DFT results

1. HfCuKS3 (Cmcm), neutral vacant Cu site, 36-atom host supercell: r2SCAN+rVV10 (remark: doubtful: the moment doesn't fit the electron count, so bands are partly filled on this k-mesh) net spin moment of the cell 0.586 μB, largest spin moment on one atom 0.066 μB
2. Mg2BrI3 (Pm), isolated sheet, 1-layer-thick film: r2SCAN+D3(BJ) ionization potential 6.66 eV
3. Pt4Ni2CoFe (I4/mmm): DFT-PBEsol volume 13.0 Å³ per atom
4. TaCrGe (P-62m), (10-10) surface, 11.6 Å film: DFT-PBEsol mean distance to the nearest neighbour 2.491 Å, distance between the film's outermost nuclei 10.17 Å, shortest distance between two atoms 2.363 Å
5. Ga12TiY3 (P4/mmm), neutral Ti on the Y site (site 1 of 2), supercell size: 32 atoms, reference: pure elements: r2SCAN+SOC defect formation energy 1.11 eV
6. NiTaO4 (I41md), (100) surface, 9.8 Å film: hybrid DFT (HSE06) surface energy 0.79 J/m²
7. InBSb2 (P3m1), (11-20) surface, 6.1 Å film: r2SCAN+D3(BJ) electron affinity 3.87 eV
8. NbSn2VS8 (P2/m), Te substitutional on S (site 2 of 4), site fraction 1/16: r2SCAN+D3(BJ) density of states within about 0.4 eV of the Fermi level 0.190 states/eV per atom, spin polarisation near the Fermi level 70.68 %, net spin moment of the cell 3.987 μB, largest spin moment on one atom 1.658 μB